crystal, symmetry, case, measured, method, remark, result
Hf6FeNi, I4/mmm, "(100) surface, 11.2 Å film", -, r2SCAN, -, work function 3.86 eV
Pd₂Au₆Al, No. 12, -, -, HSE06, -, theoretical E_g 0.00 eV
SbGaTe3, P21/m, "sheet, 2 layers", -, SCAN+rVV10, -, valence band maximum below the vacuum level 4.86 eV
LaAgCu, C2/m, "(100) surface, 8.1 Å film", -, WC, doubtful: it includes the strain energy of another functional's geometry, γ_surf 1.47 J/m^2
CsMg₂Cd₂As₃, No. 115, "substitutional K impurity at the Cs site, on 1 of 4 sublattice sites", -, HSE06, -, theoretical max. energy gap near E_F 1.350 eV; theoretical energy separation between the highest filled and lowest empty states 1.350 eV
thortveitite-type Sc2Ge2O7, C2/m, "Nb substituting for Ge, 1 in 6", -, HSE06, -, theoretical max. energy gap near E_F 4.318 eV; theoretical energy separation between the highest filled and lowest empty states 1.704 eV; total spin moment m_s of the cell 1 μ_B; largest single-site spin moment (m_max) 0.467 μ_B
Y2Sc2Ge2N, I4/mmm, "(100) surface, 8.5 Å film", -, PBEsol, -, density of states within about 0.2 eV of the Fermi energy 0.663 states/eV per atom
Mg2C3, Pnnm, -, formation enthalpy 79.5 kJ/mol (298 K), SCAN, doubtful: it includes the strain energy of another functional's geometry, formation energy 0.01 eV/atom
ordered Sn₀.₁₂₅Ge₀.₁₂₅Si₀.₇₅, No. 25, "substitutional C impurity at the Ge site, on 1 of 4 sublattice sites", -, HSE06, -, substitution energy 1.81 eV
MgRuGa, No. 38, -, -, PET-MAD-S 1.6 (machine-learned potential), -, softest optical mode frequency at q = 0 (negative if unstable) 75.47 cm-1
MgScS₂, No. 166, -, -, PET-MAD-S 1.6 (machine-learned potential), -, elastic constant C44 64.50 GPa; Poisson's ratio (Voigt–Reuss–Hill average) 0.263; longitudinal sound velocity v_l (polycrystalline) 7.248 km s⁻¹; shear sound speed (polycrystalline) 4.110 km s⁻¹; Debye temperature Θ_D from the average sound velocity 521.8 K
Sr₅Bi₃, No. 193, -, -, r2SCAN, -, density of states within about 0.4 eV of the Fermi energy 0.269 states/eV per atom
hexagonal gallium(III) sulfide, No. 169, -, "Ga2S3 (α, monoclinic, Cc): optical gap 3.44 eV", HSE06, -, theoretical max. energy gap near E_F 2.910 eV; theoretical energy separation between the highest filled and lowest empty states 2.910 eV
Mn6IrCo, P-6m2, -, -, r2SCAN, -, density of states within about 0.4 eV of the Fermi energy 1.049 states/eV per atom
LaFe₂, No. 227, "neutral interstitial O atom, supercell size: 24 atoms", -, HSE06, -, density of states within about 0.4 eV of the Fermi energy 0.503 states/eV per atom; degree of spin polarisation around E_F -18.16 %; largest single-site spin moment (m_max) 2.830 μ_B
Sc5GeTe5, C2/m, -, -, PBEsol, -, Debye temperature Θ_D from the average sound velocity 294.2 K